Simulation summary

## alpha-gallium mononitride, complex formed by scandium at the gallium position and a vacant gallium site (Sc$_\text{Ga}$–Va$_\text{Ga}$), charge -2, spin 1/2, about C1 symmetry, nucleus: Ga with 4 N at 1.92 to 1.96 Å, 1.92 Å from the atom with the most spin, the higher in isotropic coupling's size of 2 such
HSE06 results
remark: the isotropic part lacks core polarization
gallium-69 hyperfine parameter along the principal axis of weakest coupling: -101 MHz
⁶⁹Ga principal hyperfine coupling constant (second largest in magnitude): -104 MHz
largest-magnitude principal value of the ⁶⁹Ga hyperfine tensor: -105 MHz